Crystal & Symmetry & Case & Functional & Calculated bandgap [eV] \\
\hline
Ti3Fe5RuSi2Ge & Cm & - & r²SCAN & 0.60 \\
Pd6Sb2P & P-62m & (10-10) face, 6.0-Å-thick slab & HSEsol & 0.00 \\
NiZnAs & P4/nmm & (001) face, 16.6-Å-thick slab & HSE & 0.00 \\
Sc3AuAl2 & P4/mmm & (110) face, 4.8-Å-thick slab & r²SCAN+SOC & 0.00 \\